At the r²SCAN, harmonic level, orthorhombic TiGeO₄ [Cmmm] shows a lowest optical phonon at Γ (negative if imaginary) by r2SCAN of 118 cm⁻¹, a highest phonon at Γ without the LO shift by r2SCAN of 826 cm⁻¹, a lowest phonon among the waves that double the cell (negative if imaginary) by r2SCAN of 100 cm⁻¹, a most imaginary phonon (negative, or 0 if there is none) by r2SCAN of 0 cm⁻¹, a top of the phonon spectrum by r2SCAN of 843 cm⁻¹ and a mean phonon frequency by r2SCAN of 417 cm⁻¹.
At the r²SCAN level, tetragonal CaHo₂ZrN₄ [I4̄m2] shows a volume of 13.7 Å³/atom.
According to r²SCAN+rVV10, rhombohedral Gd₂H₄S [R3̄m] has a volume of 12.2 Å³/atom.
According to Boltzmann equation in the hybrid HSE06, cubic Cd₄OSe₃ [P4̄3m] has a ratio of the best direction's lattice thermal conductivity to the worst's at 300 K by the Boltzmann equation in HSE06 of 1.00, a lattice thermal conductivity in its worst direction at 300 K by the Boltzmann equation in HSE06 of 3.33 W/(m K), a mean width of the phonons, as a share of their frequency, in HSE06 at 300 K of 2.5 % and a mean lattice thermal conductivity at 300 K by the Boltzmann equation in HSE06 of 3.33 W/(m K).
According to Boltzmann equation in the hybrid HSE06, with Y's mass set to 169, cubic pyrochlore yttrium pyrogermanate (temperature: 300, mass of: Y, mass: 169.0) has a share of the lattice thermal conductivity that is tunnelling between modes at 300 K by the Boltzmann equation in HSE06, with one element's mass changed of 10.02 %, a share of the heat-carrying phonons' scattering that is by four-phonon collisions at 300 K by the Boltzmann equation in HSE06, with one element's mass changed of 11.4 %, a free path beyond which half of the heat is carried at 300 K by the Boltzmann equation in HSE06, with one element's mass changed of 51.6 nm, a lattice thermal conductivity along a at 300 K by the Boltzmann equation in HSE06, with one element's mass changed of 5.91 W/(m K), a lattice thermal conductivity along b at 300 K by the Boltzmann equation in HSE06, with one element's mass changed of 5.91 W/(m K) and a lattice thermal conductivity along c at 300 K by the Boltzmann equation in HSE06, with one element's mass changed of 5.91 W/(m K).
According to r²SCAN+rVV10, rhombohedral Mg₂TeS [R3m] has a density of 3.14 g/cm³, an energy above competing phases of 97 meV/atom and a cohesive energy of 3.57 eV/atom.
According to r²SCAN+DMFT at 600 K with a fixed double counting, paramagnetic, with an assumed rate for phonons, hexagonal ScMn₆Ge₆ [P6/mmm] has a resistivity at 600 K by DMFT of 160 μΩ cm and a Seebeck coefficient at 600 K by DMFT of -4.2 μV/K.
According to r²SCAN, the (105) surface of ThCo2Ge2 [I4/mmm] has a surface energy of 1.44 J/m2.
At the r²SCAN level, orthorhombic Y₃NbO₇ [C222₁] shows a formation energy of -3.64 eV/atom.
According to r²SCAN, orthorhombic Ti₂NbSn [Cmcm] has a magnetic moment of 0.00 μB/atom.
At the r²SCAN level, tetragonal Cu₂MgSnTe₄ [I4̄2m] shows an electronic permittivity by r2SCAN of 11.98.
At the r²SCAN, for the best-conducting or the mean polarisation level, orthorhombic La₂In₃Sn₃ [Pmmm] shows an energy of the lowest plasmon for the best-conducting or the mean polarisation of 12.67 eV.
At the r²SCAN level, orthorhombic Nd₂RuC₄ [Ibam] shows a lowest optical vibration at Γ of 77 cm⁻¹ and a highest vibration at Γ, without the longitudinal shift of 1372 cm⁻¹.
According to r²SCAN, orthorhombic Ba₃ZnO₄ [Cmc2₁] has a magnetic moment of 0.00 μB/atom.
At the HSE06, on the structure from r²SCAN+U, of the electrons alone, at long wavelengths level, perovskite scandium chromite shows a refractive index of 2.206 and a birefringence of 0.062.
According to r²SCAN, cubic palladium triphosphide [Im3̄] has a phonon-limited resistivity at 300 K along the best direction in r2SCAN of 92.11 μΩ cm, a ratio of the highest to the lowest resistivity by direction in r2SCAN of 1.00, a phonon-limited resistivity at 77 K by Ziman's formula in r2SCAN of 7.99 μΩ cm, a rise of the phonon-limited resistivity with temperature at 300 K in r2SCAN of 0.426 % per K, a Drude lifetime of the electrons at 300 K in r2SCAN of 8.3 fs and a plasma energy in r2SCAN of 2.53 eV.
According to anisotropic Eliashberg theory in PBEsol, orthorhombic Zr₃ZnS [Cmcm] has a superconducting temperature by anisotropic Eliashberg theory of 2.9 K.
At the TASK level, Sb3O4F [P2/c] shows a calculated excess of the least direct gap over the band gap in TASK of 0.23 eV.
At the Boltzmann equation in r²SCAN level, monoclinic Sr₅Si₂N₆ [C2/c] shows a share of the lattice thermal conductivity that is tunnelling between modes at 300 K by the Boltzmann equation in r2SCAN of 20.01 %, a ratio of the best direction's lattice thermal conductivity to the worst's at 300 K by the Boltzmann equation in r2SCAN of 1.30, a lattice thermal conductivity in its worst direction at 300 K by the Boltzmann equation in r2SCAN of 1.49 W/(m K), a mean width of the phonons, as a share of their frequency, in r2SCAN at 300 K of 2.4 % and a mean lattice thermal conductivity at 300 K by the Boltzmann equation in r2SCAN of 1.67 W/(m K).
At the r²SCAN+rVV10 level, monoclinic SrGeSe₂ [P2₁/c] (temperature: 300) shows a lattice thermal conductivity in its best direction at 300 K by the Boltzmann equation in r2SCAN of 3.09 W/(m K), a mean lattice thermal conductivity with one isotope of each element at 300 K by the Boltzmann equation in r2SCAN of 2.20 W/(m K), a share of the heat-carrying phonons' scattering that is by four-phonon collisions at 300 K by the Boltzmann equation in r2SCAN of 8.9 %, a free path beyond which half of the heat is carried at 300 K by the Boltzmann equation in r2SCAN of 11.3 nm, a lattice thermal conductivity along a at 300 K by the Boltzmann equation in r2SCAN of 2.24 W/(m K) and a lattice thermal conductivity along b at 300 K by the Boltzmann equation in r2SCAN of 1.27 W/(m K).
At the r²SCAN+rVV10 level, monoclinic Tl₂Ti₂O₅ [C2/m] shows a volume of 15.9 Å³/atom.
According to r²SCAN, tetragonal Li₄ReO₅ [I4/m] has a density of 5.65 g/cm³, an energy above competing phases of 33 meV/atom, a cohesive energy of 4.88 eV/atom and a states at Fermi level of 0.09 per eV per atom.
According to Boltzmann equation in PBEsol, Ca4Bi2O [I4/mmm] (temperature: 300) has a mean width of the phonons, as a share of their frequency, at 300 K by the Boltzmann equation in PBEsol of 52.60 %.
According to HSE06, rhombohedral CdGaSbTe [R3m] has a formation energy of -0.38 eV/atom.